Calculated properties

zinc-blende GaAs (space group F-43m), N on As's site next to Se on As's site, charge +1, Cs symmetry, local vibrational mode: the 3rd highest of 3 | HSE06 at r2SCAN's lattice | harmonic vibrational frequency (64-site supercell, single k-point) 448 cm^-1